First-principles data

LiTa3O8 (space group P21/c) by r2SCAN shifted to the HSE06 gap -> real part of the refractive index at 589 nm with the electric field 36° off the a axis 2.12, n at 589 nm along the indicatrix axis 19° from the crystallographic c axis 2.18, RI at 589 nm (along b) 2.19
NiSbO(PO4)2 (space group Pnma) by r2SCAN+U shifted to the HSE06 gap -> refractive index n along [100] at λ = 589 nm 2.20, RI at 589 nm (along b) 2.04, index of refraction along c at a wavelength of 589 nm 1.81
AgHfF5 (space group Immm) by r2SCAN shifted to the HSE06 gap -> refractive index n along [100] at λ = 589 nm 1.46, RI at 589 nm (along b) 1.51, index of refraction along c at a wavelength of 589 nm 1.51
SmScGe2O7 (space group C2) by r2SCAN shifted to the HSE06 gap -> n at 589 nm along the indicatrix axis 11° from the crystallographic c axis 1.81, RI at 589 nm (along b) 1.85, real part of the refractive index at 589 nm with the electric field 21° off the a axis 1.87
TlFe2S2 (space group Cmcm) by r2SCAN shifted to the HSE06 gap -> refractive index n along [100] at λ = 589 nm 4.17, RI at 589 nm (along b) 3.86, index of refraction along c at a wavelength of 589 nm 3.19
Na4BiIn3S8 (space group R-3m) by r2SCAN shifted to the HSE06 gap -> ordinary refractive index at 589 nm 2.72, index of refraction along c at a wavelength of 589 nm 2.52
UO2(IO3)2 (space group P2_1/c) by r2SCAN shifted to the HSE06 gap -> n at 589 nm along the indicatrix axis 58° from the crystallographic c axis 1.91, real part of the refractive index at 589 nm with the electric field 31° off the a axis 2.07, RI at 589 nm (along b) 2.09
C4H10Cl2N6O4Zn (space group P21/c) by r2SCAN+rVV10 shifted to the HSE06 gap -> n at 589 nm along the indicatrix axis 62° from the crystallographic c axis 1.54, RI at 589 nm (along b) 1.77, real part of the refractive index at 589 nm with the electric field 26° off the a axis 1.78
Na2CeScSe4 (space group P2/m) by r2SCAN+rVV10 shifted to the HSE06 gap -> refractive index at 589 nm normal to the ab plane 2.22, RI at 589 nm (along b) 2.39, refractive index n along [100] at λ = 589 nm 2.40
Al5P3S3 (space group Pmm2) by r2SCAN shifted to the HSE06 gap -> refractive index n along [100] at λ = 589 nm 2.52, RI at 589 nm (along b) 2.52, index of refraction along c at a wavelength of 589 nm 2.53
BaCaMgSbAs (space group Cmc2_1) by r2SCAN+rVV10 shifted to the HSE06 gap -> refractive index n along [100] at λ = 589 nm 3.73, RI at 589 nm (along b) 3.83, index of refraction along c at a wavelength of 589 nm 3.46
AgSbSe (space group Pnma) by r2SCAN+rVV10 shifted to the HSE06 gap -> refractive index n along [100] at λ = 589 nm 3.50, RI at 589 nm (along b) 3.28, index of refraction along c at a wavelength of 589 nm 3.47
NH4HF2 (space group Pmna) by r2SCAN+rVV10 shifted to the HSE06 gap -> refractive index n along [100] at λ = 589 nm 1.40, RI at 589 nm (along b) 1.38, index of refraction along c at a wavelength of 589 nm 1.40 [expt.: refractive index = 1.39 (solid, at 589 nm, anisotropic crystal)]
C12H23NO4 (space group Cc) by r2SCAN+rVV10 shifted to the HSE06 gap -> real part of the refractive index at 589 nm with the electric field 14° off the a axis 1.54, n at 589 nm along the indicatrix axis 37° from the crystallographic c axis 1.58, RI at 589 nm (along b) 1.61
C7H12AlBCl6N2 (space group P2_1) by r2SCAN+rVV10 shifted to the HSE06 gap -> RI at 589 nm (along b) 1.68, n at 589 nm along the indicatrix axis 31° from the crystallographic c axis 1.74, real part of the refractive index at 589 nm with the electric field 36° off the a axis 1.78
K2PbSnBr6 (space group R3) by r2SCAN shifted to the HSE06 gap + spin-orbit coupling -> ordinary refractive index at 589 nm 2.38, index of refraction along c at a wavelength of 589 nm 2.34
PtHBr (space group Ama2) by r2SCAN+rVV10 shifted to the HSE06 gap -> refractive index n along [100] at λ = 589 nm 3.56, RI at 589 nm (along b) 3.04, index of refraction along c at a wavelength of 589 nm 2.38
Cu5MnF12 (space group C2/m) by r2SCAN+U shifted to the HSE06 gap -> n at 589 nm along the indicatrix axis 10° from the crystallographic c axis 1.94, RI at 589 nm (along b) 1.95, real part of the refractive index at 589 nm with the electric field 15° off the a axis 2.07
LaVSe3 (space group Pnma) by r2SCAN shifted to the HSE06 gap -> refractive index n along [100] at λ = 589 nm 3.29, RI at 589 nm (along b) 3.54, index of refraction along c at a wavelength of 589 nm 3.68
AgCrS2 (space group R3m) by r2SCAN shifted to the HSE06 gap -> ordinary refractive index at 589 nm 3.27, index of refraction along c at a wavelength of 589 nm 3.36
Ag4BeF6 (space group Cc) by r2SCAN shifted to the HSE06 gap -> RI at 589 nm (along b) 1.81, n (λ = 589 nm, E nearly ⊥ ab) 1.85, real part of the refractive index at 589 nm with the electric field 5° off the a axis 1.89
NaW2O5(AsO4) (space group P2_12_12_1) by r2SCAN shifted to the HSE06 gap -> refractive index n along [100] at λ = 589 nm 2.11, RI at 589 nm (along b) 2.10, index of refraction along c at a wavelength of 589 nm 2.02
C30H28Co2N6O10 (space group P-1) by r2SCAN+rVV10 shifted to the HSE06 gap -> n at 589 nm along the indicatrix axis 25° from the crystallographic c axis 1.61, refractive index n at 589 nm for polarisation normal to (100) 1.79, index of refraction at 7° to the b-axis for a wavelength of 589 nm 1.86
La4MnSe7 (space group Cm) by r2SCAN+rVV10 shifted to the HSE06 gap -> n (λ = 589 nm, E nearly ⊥ ab) 2.87, real part of the refractive index at 589 nm with the electric field 7° off the a axis 2.93, index of refraction at 4° to the b-axis for a wavelength of 589 nm 2.97
C32H30N2O8 (space group P1) by r2SCAN+rVV10 shifted to the HSE06 gap -> real part of the refractive index at 589 nm with the electric field 26° off the a axis 1.71, n at 589 nm along the indicatrix axis 46° from the crystallographic c axis 1.72, index of refraction at 37° to the b-axis for a wavelength of 589 nm 1.97
Sm3(BO3)S3 (space group P-1) by r2SCAN shifted to the HSE06 gap -> n at 589 nm along the indicatrix axis 14° from the crystallographic c axis 2.37, real part of the refractive index at 589 nm with the electric field 17° off the a axis 2.42, index of refraction at 12° to the b-axis for a wavelength of 589 nm 2.45
C15H12AgN3O3S (space group P-1) by r2SCAN+rVV10 shifted to the HSE06 gap -> index of refraction at 39° to the b-axis for a wavelength of 589 nm 1.74, n at 589 nm along the indicatrix axis 42° from the crystallographic c axis 1.97, real part of the refractive index at 589 nm with the electric field 35° off the a axis 2.11
C6H4CdN2O4S3 (space group P2_12_12_1) by r2SCAN+rVV10 shifted to the HSE06 gap -> refractive index n along [100] at λ = 589 nm 1.90, RI at 589 nm (along b) 1.86, index of refraction along c at a wavelength of 589 nm 2.06
WMo3Te4Se4 (space group P3m1) by r2SCAN+rVV10 shifted to the HSE06 gap -> ordinary refractive index at 589 nm 4.98, index of refraction along c at a wavelength of 589 nm 3.92
tetragonal NaNbO3 (space group P4/mbm) by r2SCAN shifted to the HSE06 gap -> ordinary refractive index at 589 nm 2.33, index of refraction along c at a wavelength of 589 nm 2.32
Ba2NBr (space group R3m) by r2SCAN+rVV10 shifted to the HSE06 gap -> ordinary refractive index at 589 nm 2.44, index of refraction along c at a wavelength of 589 nm 2.43
K2V3Br8 (space group C2/m) by r2SCAN+U+rVV10 shifted to the HSE06 gap -> refractive index n at 589 nm for polarisation normal to (100) 1.81, index of refraction along c at a wavelength of 589 nm 1.83, RI at 589 nm (along b) 1.83